PBE0 run on monoclinic HfO2 [P21/c], Ba on Hf's site next to In on Hf's site (remark: the host may rearrange around Ba_Hf–In_Hf(-1)) finished: (-/3-) thermodynamic transition level above the valence band edge = 2.47 eV
HSE06 hybrid DFT run on YOF [P21/c, #14], substitutional zirconium on the yttrium site finished: (+/0) thermodynamic transition level above the valence band edge = 5.42 eV, (+/0) thermodynamic transition level below the conduction band edge = 1.24 eV, (0/-) thermodynamic transition level above the valence band edge = 6.09 eV, (0/-) thermodynamic transition level below the conduction band edge = 0.57 eV, (-/2-) thermodynamic transition level above the valence band edge = 6.50 eV, (-/2-) thermodynamic transition level below the conduction band edge = 0.16 eV
r2SCAN meta-GGA run on 2H-MoS2, pair made of substitutional phosphorus on the sulfur site and a molybdenum-site vacancy (remark: P_S–v_Mo(0) can rearrange into a lower defect; P_S–v_Mo(-1) can rearrange into a lower defect; P_S–v_Mo can rearrange into a lower defect) finished: (0/-) thermodynamic transition level above the valence band edge = 0.11 eV
DD-RSH-CAM run on Cd4Se3S [Pmn21], S on Cd's site, site 2a at 0 0.83 0.48 (remark: further charges may be stable) finished: (2+/+) thermodynamic transition level above the valence band edge = 0.33 eV, (2+/+) thermodynamic transition level below the conduction band edge = 1.92 eV, (+/0) thermodynamic transition level above the valence band edge = 0.77 eV, (+/0) thermodynamic transition level below the conduction band edge = 1.48 eV, (0/2-) thermodynamic transition level above the valence band edge = 1.87 eV, (0/2-) thermodynamic transition level below the conduction band edge = 0.38 eV